* TaN (tantalum nitride) [P-6m2], Ag substitutional on Ta: optB86b-vdW on r2SCAN geometries (remark: not checked against measurements) dissolution energy of Ag with elemental bulk Ag and Ta as reference states 5.08 eV
* silanol-terminated SiO2 (α-cristobalite, (101) face) with 4.9 single ≡Si–OH sites per nm², O atom (bonded to W) of intact adsorbed WOF4, 0.61 nm⁻² coverage: r2SCAN on r2SCAN+rVV10 geometries ground-state q_Bader(O) -0.77 e, net Bader charge of the core-ionized oxygen atom, core-hole charge included -0.46 e, ΔN_Bader of the adsorbate (core-hole state minus ground state, overestimates charge transfer) 0.11
* TiC (titanium carbide) [Fm-3m], randomly distributed substitutional O on C sites, 24% of C sites, equivalent to 12.0 per 100 total lattice sites: PBEsol typical nearest-neighbour O–O separation 2.96 Å, typical separation of O from its nearest C neighbour 2.99 Å, typical separation of O from its nearest Ti neighbour 2.12 Å, typical nearest-neighbour C–C separation 3.01 Å, typical separation of C from its nearest Ti neighbour 2.07 Å, typical nearest-neighbour Ti–Ti separation 2.95 Å
* adsorbed HCN on Ir(211): detailed balance with unit sticking on r2SCAN+rVV10//rev-vdW-DF2 (remark: the same calculation in rev-vdW-DF2 missed its lab check on binding energies) log10 k_des(200 °C) in s⁻¹ -7.3, log10 k_des(300 °C) in s⁻¹ -3.2, log10 k_des(400 °C) in s⁻¹ -0.4
* gaseous ReF, name: rhenium monofluoride: binary-encounter-Bethe (BEB) theory on Hartree-Fock orbitals with an ωB97M-V threshold (remark: not checked against measurements; its ionization threshold is unsure; Hartree-Fock's electronic state may differ from DFT's; a ground state's spin is unsure) total cross section for ionization by electron impact at 70 eV 5.96 Å², total cross section for ionization by electron impact at 100 eV 5.88 Å², total cross section for ionization by electron impact at 200 eV 4.87 Å², total cross section for ionization by electron impact at 500 eV 3.00 Å², total cross section for ionization by electron impact at 1000 eV 1.86 Å²
* Cl substituting for Si at the coincidence interface of B20 CoSi(001) with Ti(0001), substituting on the most open Si site, one solute atom per 1.15 nm², matched at 6:15 surface cells, rotated by 0°, Ti strained by 3.4% and -0.5%: r²SCAN (remark: not checked against measurements; an idealized interface, with no sites tried inside the Ti; the partner has distorted; a lower structure may exist; a lower, rearranged form isn't counted; the host has moments that may be an artifact; the interface was relaxed in a higher electronic state; the solute relaxes over 1 Å off that site) energy of the segregated solute minus that of the solute on a substitutional site in bulk CoSi -2.95 eV
* TaC (tantalum carbide) [Fm-3m], randomly distributed substitutional H on C sites, 24% of C sites, equivalent to 12.0 per 100 total lattice sites: PBEsol electronic density of states at the Fermi energy, N(EF) 0.27 states/(eV atom)
* gas-phase dissociative electron attachment e⁻ + TiCpF → TiF + Cp⁻: r2SCAN-D4//ωB97X-D3(BJ) (remark: not checked against measurements) thermochemical threshold Eth(0 K) 2.60 eV
* 4-layer MoS2 nanosheet with AbA–BcB–AbA–BcB interlayer registry, sites labeled bottom to top, uppercase for anions and lowercase for cations: rev-vdW-DF2 (remark: not checked against measurements) V_2 − V_1 (mean electrostatic potential at each layer's atoms, layers numbered from the bottom) -51.2 mV, V_3 − V_2 (mean electrostatic potential at each layer's atoms, layers numbered from the bottom) 60.2 mV, V_4 − V_3 (mean electrostatic potential at each layer's atoms, layers numbered from the bottom) -70.1 mV
* adsorbate-free Si(001)-(2×1), reaction GeH4(g) → GeH3* + H* (dissociative adsorption) at neighbouring atoms of two dimers in one row (bare Si and bare Si), in-plane supercell area 2.36 nm²: r2SCAN+rVV10 (remark: other bonds change too; the product isn't quite the equation's) ZPE contribution to the overall reaction energy, from the separated reactants to the product 0.03 eV
* reactant-side complex on the gas-phase pathway from MoOF4 + cyclo[OSiH2OSiH2] to MoO(OSiH2OSiH2F)F3, singlet; second reactant: a molecular model of a siloxane ring of two Si; surface modeled: silica: ωB97X-D3(BJ) entropy with respect to the infinitely separated reactants (298 K, 1 bar) -143.4 J/(mol K), sum of Hirshfeld charges on the atoms of the first reactant -0.12 e
* the hcp Ru(0001) / 7 atomic planes of bcc Ta(110) / hcp Ru(0001) junction, listed from the bottom up, matched at 11:9:11 surface cells, strained by up to 0.1%, each crystal's close-packed rows turned from the last one's by 5° then 5°: RPBE (remark: the same calculation in r2SCAN missed its lab check; an idealized interface) work of adhesion between the Ta and the upper Ru 4.59 J m-2